We ran r²SCAN+rVV10 on samarium-doped HfO2 in the polar Pca2_1 phase, Sm on 12.5% of cation sites with compensating V_O on 3.12% of O sites (all stresses relaxed to zero, one SQS model Hf28Sm4O62, homogeneous (not domain-wall) switching with polar and spacer layers swapped) (remark: this method missed its lab check; real films switch at far lower fields) and found that its intrinsic coercive field for forward switching, from the steepest slope of the energy path is 10.0 MV/cm and its intrinsic coercive field from the maximum slope of the switching path, backward is 1.9 MV/cm.
We ran r²SCAN ΔSCF on r²SCAN+rVV10 geometries on a C atom (in C6H18HfN3; bonded to 3 H and N; one of 6 alike) of the adsorbed product of the step N-H* + Hf(NMe2)4 → N-Hf(NMe2)3* + HNMe2 on NH/TiN(111) (1 ML, bulk-continuation N sites) (at a coverage of 1.08/nm²) (remark: not checked against measurements; an idealized termination; the product may have lower forms) and found that its initial-state contribution to the C 1s core-level shift relative to C bonded to 3 H and N in gas-phase Hf(NMe2)4, with the work function of the adsorbate-free surface added is -1.17 eV.
We ran LAK on r²SCAN geometries on a Zn atom (neighbours O at 1.88, 1.98 and 2.01 Å; H at 1.68 Å; nearest metal Zn at 2.88 Å; 1.68 Å from the defect) at an O vacancy holding two H (charge 0; as two H on metals; the missing O was bonded to 4 In; nearest metals In at 2.3 Å, In at 2.6 Å, In at 2.6 Å, In at 2.8 Å and Zn at 3.0 Å) in amorphous In-Zn-O with In:Zn = 1:2 (remark: such values missed their lab check; a learned potential made the glass) and found that its ⁶⁷Zn quadrupolar coupling constant C_Q is 14.5 MHz and its quadrupolar asymmetry parameter η_Q is 0.65.
When C diffusion along the symmetrical [1-10] tilt boundary (Σ = 3, (112) boundary plane) in body-centred cubic Mo is calculated with r2SCAN meta-GGA (remark: this method missed its lab check), the Arrhenius activation energy for diffusion along [1-10], including any point-defect formation term is 2.00 eV, the Arrhenius activation energy for diffusion along [11-1], including any point-defect formation term is 2.21 eV, the activation energy in the easiest direction minus the bulk value is 0.68 eV and the E_a,gb(min) − E_a,bulk + ΔE_seg is -0.66 eV.
When a C atom (bonded to 3 H and In; C-In 2.18 Å) of intact adsorbed (3-dimethylaminopropyl)dimethylindium on bare a-InGaZnO4 (at a coverage of 0.86/nm²) is calculated with HSE06 ΔSCF on r²SCAN+rVV10 geometries (remark: its lab check passed, but had no case like this; one small patch, and a learned potential made the glass; partly dissociated, with a bond stretched by over 18%; at best metastable, as a reacted form is lower), the binding energy E_b of the carbon 1s level with respect to the vacuum level of the surface without adsorbates (calibrated to one measured line) is 290.40 eV.
We ran B2GP-PLYP-D3(BJ)//ωB97X-D3(BJ) on the gas-phase dissociative ionization e⁻ + Sn(OMe)3 → Sn(OMe)2 + OCH3⁺ (rearranged) + 2 e⁻ (remark: not checked against measurements) and found that its thermochemical threshold at 0 K is 8.32 eV.
When a surface O atom (bonded to Cl of the adsorbate; accepting an H bond from O; 0.3 Å below the adsorbate-free surface's top heavy atom) beside reacted ClF3 (split into ClFO (with O from the slab, with no bond to the surface) and 2 × F (on Al)) on amorphous Al2O3 with 7.2 OH groups/nm² (at a coverage of 0.90/nm²) is calculated with PBEsol ΔSCF on r²SCAN+rVV10 geometries (remark: its lab check passed, but had no case like this; one small patch, and a learned potential made the glass; the surface is metastable, as it has a lower form; other products may be lower; less sure, as electrons probably drifted into a level that the hole pulls down), the binding energy E_b of the oxygen 1s level with respect to the vacuum level of the surface without adsorbates (calibrated to one measured line) is 538.05 eV and the O 1s relative binding energy (substrate line set to zero) is 2.00 eV.
We ran rev-vdW-DF2//r²SCAN+rVV10 on the reaction HfCl4 → HfCl3* + Cl* at a full inhibitor layer of benzotriazole (bound by benzotriazole → C6H4N3* + ½ H2; 4.7 per nm²) on pristine Cu(111) (1.48 nm² periodic slab model) (remark: not checked against measurements; from a constrained structure, not a true saddle) and found that its E_TS relative to the separated reactants is 2.30 eV, its E_a from the adsorbed state is 2.58 eV and its ΔE_TS = E_TS(with inhibitor) − E_TS(without inhibitor), best site on each surface is 2.94 eV.